Computed values

Calculations on ScTaO4 in P21 with DFT (PBE) yield a CBM effective mass of 2.32 m_0.
With DFT (r2SCAN), we obtain for fluorite CaF₂ (+1% biaxial strain in the (111) plane, other dimensions held) a CBM effective mass of 0.56 m_0.
With DFT (r2SCAN), we obtain for β-Si₃N₄ (+2% biaxial strain in the (10-10) plane) a CBM effective mass of 0.50 m_0. In the lab, Si3N4 (amorphous) shows an electron mass of 0.5 m_e (film, approximate value).
Calculations on Al1 Au1 S2 in No. 164 with DFT (r2SCAN) yield a CBM effective mass of 0.33 m_0.